r2SCAN predicts that VRuCoAg (Pmmm) (remark: doubtful) has a net magnetic moment μ of 0.22 Bohr magnetons per atom.

r2SCAN+D3(BJ) predicts that C2I4O2Pt2 (C2/c) (at 4 GPa) has a maximum distance from I to its first-shell neighbors of 2.643 Å and a volume change of -18.77 %.

LDA predicts that Na2ScSbSe4 (P2/m) has a calculated bandgap energy of 1.15 eV.

PBEsol+DMFT predicts that In3TiSn2O6 (C2/m) (C2/m order with 56% unlike pairs) has a maximum long-time d-shell magnetic moment in the paramagnetic phase of 0.304 μ_B, a largest instantaneous d-shell moment m_inst of 1.392 μ_B and a m*/m_band of 1.529.

r2SCAN gives Pt5Zn3 (Cmmm) (+2% uniaxial strain along [001], other dimensions held) a density of states within about 0.2 eV of the Fermi energy of 0.503 states/eV per atom, a total energy per atom referenced to zero strain of 4.751 meV per atom and a σ_uniaxial (tensile > 0) of 5.210 GPa.

PBEsol gives InF₃ (Pm-3m, no. 221) (in the unit cell of ScF₃) a low-frequency dielectric constant of 9.3.

r2SCAN predicts that FeGe2 (P42/mnm) (remark: doubtful: the gap is so narrow that the bands may be inverted) has a conduction-band effective mass of 1.09 mₑ.

GFN1-xTB (tight binding) predicts that PbPt₇ (Fm-3m, no. 225) ((110) biaxial strain, ε_∥ = +2%, ε_⊥ = 0) has a total energy per atom referenced to zero strain of 16.49 meV per atom and an avg. in-plane stress (+ = tension) of 6.497 GPa.

PET-OMat-S+D3(BJ) (machine-learned potential) gives Sn₂ZrS₄Se₂ (Cm, no. 8) (uniaxially strained by +1.6% along [010]) a total energy per atom referenced to zero strain of 1.771 meV per atom and a σ_uniaxial (tensile > 0) of 1.522 GPa.

r2SCAN gives zircon-type ScPO₄ (uniaxially strained by +2.4% along [100]) (remark: doubtful) a conduction-band effective mass of 4.43 mₑ.

LDA predicts that AgSnBi (I4mm) has a density of states within about 0.2 eV of the Fermi energy of 0.456 states/eV per atom, a polycrystalline shear modulus in the Voigt-Reuss-Hill approximation of 10.35 GPa, a polycrystalline Young's modulus (Hill) of 29.60 GPa, an elastic tensor component C11 of 89.46 GPa, an elastic tensor component C12 of 64.81 GPa and an elastic tensor component C13 of 61.66 GPa.

optB88-vdW gives Ni₈Ir (I4/mmm, no. 139) (remark: doubtful: it includes the strain energy of another functional's geometry) a ΔH_f of 0.01 eV atom⁻¹.

N12 predicts that ZrBa₂GeO₆ (P4/mmm, no. 123) (P4/mmm atomic arrangement with 67% mixed pairs) has an atomic volume of 13.1 A^3/atom.

LDA gives MgHg3Se4 (R3m) a ΔH_f of -0.47 eV atom⁻¹.

PBE0 predicts that Cu₂MgF₁₂ (P-4m2, no. 115) (external pressure of 1 GPa) has a calculated lowest direct bandgap of 2.308 eV.

PBEsol gives CsClF6 (R-3) a median optical transition energy E_med of 6.755 eV.